HSE06 predicts that fluorine on the tellurium site in Be₃ZnTe₄ in #215 has a charge-state transition level (−/+) referenced to the VBM of 1.46 eV and a charge-state transition level (−/+) under the CBM of 1.25 eV.